Computed values

compound	symmetry	theory	result
BiBeHBO4(OH)	P1	r²SCAN	ΔEf -1.87 eV per atom
Li3CuTiSe4	P-42m	r2SCAN+rVV10	net magnetization 0.00 μB per atom